Computed values

Calculations on an In atom (bonded to 5 O; 3.91 Å from the defect) at an O vacancy (charge +2; the missing O was bonded to 1 Ga and 2 Zn; nearest metals Zn at 1.9 Å, Zn at 2.0 Å, Ga at 2.2 Å, Zn at 3.3 Å and Ga at 3.5 Å) in low-density a-InGaZnO4 (ρ = 5.24 g/cm³) with r2SCAN meta-GGA (remark: such values missed their lab check, which had only other elements; a learned potential made the glass) yield a QCC C_Q for In-115 of 155 MHz and a quadrupolar asymmetry parameter ηQ of 0.43.